DFT results

With HSE06, we obtain for the (110) surface of BaSrMgIn (F-43m, no. 216) (8.8-Å-thick slab) (remark: doubtful: it includes the strain energy of another functional's geometry) a surface energy of 0.51 J/m2.
With PBEsol, we obtain for the (110) surface of Ba2MgBi2 (Cmc21, no. 36) (4.8-Å-thick slab) an ionization energy of 3.27 eV.
With LDA, we obtain for the (010) surface of YZr2Ga (Cmcm) (10.3 Å film) (remark: doubtful: it includes the strain energy of another functional's geometry) a surface energy of 1.01 J/m2.
With r2SCAN, we obtain for the (100) surface of Lu2Ni2In (P4/mbm, no. 127) (7.2-Å-thick slab) a computed band gap of 0.00 eV.
Calculations on a neutral Zr-on-Ga antisite in ZrFeRhGa (F-43m) (32-atom cell, from the pure elements) with LDA (remark: doubtful: it includes the strain energy of another functional's geometry) yield a defect formation energy of 0.60 eV.
With rev-vdW-DF2, we obtain for a sheet of InVCGe (R3m) (1 layer) (remark: doubtful) a work function of 4.06 eV.
Calculations on a neutral N vacancy (site 8 of 8) in Y3Sc2In3N8 (Cm) (32-atom cell, from the pure elements) with r2SCAN yield a defect formation energy of 2.84 eV.
With LDA, we obtain for Ag2Cu3 (P4/mmm) a computed band gap of 0.00 eV.
With PBEsol, we obtain for NaAcPb2SeS3 (Imm2, no. 44) an energy of formation of -1.15 eV/atom.
With PBEsol, we obtain for Ag12Ga3Sn (P4/mmm, no. 123) (remark: doubtful: the k-mesh, or the interpolation on it, may be too coarse) a density of states within about 0.4 eV of the Fermi level of 0.339 states/eV per atom.
Calculations on the (010) surface of In3Ga2Te5 (C2/m, no. 12) (8.5-Å-thick slab) with r2SCAN yield a density of states within about 0.2 eV of the Fermi level of 0.331 states/eV per atom.
Calculations on the (100) surface of FeSO4 (Pmn21, no. 31) (8.9-Å-thick slab) with r2SCAN (remark: not the ground state) yield an electron affinity of 4.28 eV.
Calculations on the (11-20) surface of Sr2SbBr (R-3m, no. 166) (7.1-Å-thick slab) with HSE06 yield a computed smallest direct gap of 0.919 eV.
With HSE06, we obtain for substitutional Au on the Co site in VCo3 (Pm-3m, no. 221) (1-in-24 replacement) a substitution energy of 0.93 eV.
Calculations on a neutral Zn antisite on the Mg site (site 2 of 3) in Mg3ZnO4 (C2/m, no. 12) (32-atom supercell) with WC yield a computed widest gap near the Fermi level of 2.243 eV and a computed gap between filled and empty levels of 2.243 eV.
With HSE06, we obtain for the (100) surface of Na2AgPO4 (I-42m, no. 121) (7.2-Å-thick slab) an electron affinity of 3.60 eV.
Calculations on the (010) surface of Mg2Rh3Si (Cmmm, no. 65) (6.3-Å-thick slab) with r²SCAN+SOC yield a density of states within about 0.2 eV of the Fermi level of 0.409 states/eV per atom.
Calculations on substitutional Pb on the Ge site in Mg3Sc3CuGe2 (P31m, no. 157) (1-in-6 replacement) with HSE12 yield a density of states within about 0.4 eV of the Fermi level of 0.268 states/eV per atom.
With HSE06, we obtain for a neutral Pd vacancy (site 5 of 5) in Pd14AuBi (P4/mmm) (32-atom cell, from the pure elements) (remark: doubtful: it includes the strain energy of another functional's geometry) a defect formation energy of 1.09 eV.
Calculations on a neutral O interstitial in TaMo3Se4Te4 (Cm) (24-atom cell, from the pure elements) with PBEsol (remark: doubtful: it includes the strain energy of another functional's geometry) yield a defect formation energy of -1.53 eV.
Calculations on the (110) surface of MgRuRhSi (F-43m, no. 216) (8.4-Å-thick slab) with SevenNet-l3i5 (machine-learned potential) yield a surface energy of 1.51 J/m2.
With N12, we obtain for In4Sn5 (C2/m, no. 12) a computed band gap of 0.00 eV.
Calculations on substitutional Ca on the Cu site in stannite Cu2CdGeTe4 (1-in-8 replacement) with HSE06 (remark: doubtful) yield a computed widest gap near the Fermi level of 0.537 eV.
With HSE06, we obtain for a neutral Ir interstitial in Mg2IrInO6 (R3, no. 146) (40-atom supercell) (remark: not the ground state) a computed widest gap near the Fermi level of 1.021 eV, a computed gap between filled and empty levels of 0.830 eV, a net spin moment of the cell of 3 μB and a largest spin moment on one atom of 0.590 μB.